monoclinic Co₂GePt₂Si₃ (space group Pm) by revPBE => ΔEf -0.46 eV/atom